First-principles data

Q: What does GGA-PBEsol give for Mg2AgInS4 (I-42m, no. 121)?
A: The heat of formation is -0.9 eV atom⁻¹.

Q: What does LDA give for a silicon substitutional on gallium (9-fold site) in Mg2Ga (P31c, no. 159) (1 of 18 replaced) (remark: doubtful: it includes the strain energy of another functional's geometry)?
A: The substitutional energy is 0.3 eV.

Q: What does HISS give for Hf5ZrP2As2 (Amm2, no. 38)?
A: The cell volume per atom is 19 Å3/atom.

Task: estimate the GGA-PBEsol result for Heusler TiRu2Sn.
Answer: cell volume per atom 15 Å3/atom

Task: estimate the HISS result for the (11-20) surface of Nb4B2SnGe (P-6m2) (4.9 Å film).
Answer: electron work function 3.9 eV

Q: What does HSE06 give for a neutral Ti-on-Ta antisite in TiTaCo2Al4 (P4mm) (32-atom cell, from the pure elements) (remark: doubtful: it includes the strain energy of another functional's geometry)?
A: The ΔEf is -0.4 eV.

Task: estimate the GGA-PBEsol result for the (100) face of YCoSn (Pnma, no. 62) (3.6 Å thick layer).
Answer: electron work function 3.5 eV

Q: What does HSE06 give for a gallium substitutional on tin (site 1 of 2) in CaRu4Sn6 (I-42m, no. 121) (1 of 18 replaced)?
A: The density of states N(E) averaged over approximately EF ± 0.4 eV is 0.456 states/eV per atom.

Q: What does PET-OMat-S (machine-learned potential) give for the (11-20) face of MgPbS2 (R-3m, no. 166) (7.8 Å thick layer)?
A: The E_surf is 0.3 J m⁻².

Task: estimate the r²SCAN result for a neutral cobalt monovacancy (13-fold site) in Co3Cu3Al8 (P-1, no. 2) (28-atom simulation cell) (remark: doubtful: the average over energy may be far from the value at the Fermi level itself, and can even change the other way).
Answer: density of states N(E) averaged over approximately EF ± 0.4 eV 0.350 states/eV per atom

Task: estimate the HSE06 result for GaB5N6 (P-62m, no. 189).
Answer: calculated VBM–CBM gap 4.8 eV

Q: What does HISS+SOC give for the (100) face of CdHg2S3 (Cmc2_1, no. 36) (12.4 Å thick layer)?
A: The calculated direct band gap is 2.377 eV.